Simulation summary

When SiC adsorbed on Ru(0001) is calculated with rev-vdW-DF2, the minimum bond length from adsorbed-species carbon to surface ruthenium is 1.96 Å, the minimum bond length from adsorbed-species silicon to surface ruthenium is 2.44 Å and the d_C–Si of the adsorbed species is 1.91 Å.